Simulation summary

formula, space group, case, functional, result
CrGeTe₂, -, "thin (101̄0)-oriented layer, thickness ≈ 11 Å, indices referred to the ordered cell, S substituted for the outermost Te", GGA-PBE, work function φ 4.58 eV
ordered Si₀.₅Ge₀.₅, Imm2, "germanium-site phosphorus (next to 3 Ge and 1 Si), -1% biaxial strain in the (001) plane ({10-10} of the parent hexagonal lattice), 1 in 16 substituted", optB88-vdW, theoretical HOMO-LUMO gap 0.000 eV